DFT results

Formula; Functional; Remark; Inverse interfacial capacitance density including ionic relaxation [m²/F]; Relaxed-ion EOT penalty [angstrom]
P6_3/mmc BN(0001)/ML ZrS2; r2SCAN+rVV10; "an idealized interface; this method failed its lab check"; 7.0; 2.4